Computed values

According to r2SCAN+U, LiFeAs2O7 in C2, monoclinic has an O 2p PDOS per atom integrated over occupied states of 5.0 and a barycentre of the filled part of the O 2p band referenced to the valence band edge Ev of -2.38 eV.